Calculated properties

When an O atom (bonded to 2 In, 1 Ga and 1 Zn at 1.92 to 2.16 Å) in low-density a-InGaZnO4 model with ρ = 4.75 g·cm⁻³ (defect-free, quenched sample 5) is calculated with HSE06 on r²SCAN geometries (remark: such values missed their lab check; a learned potential made the glass), the quadrupole coupling C_Q of ¹⁷O is -1.77 MHz.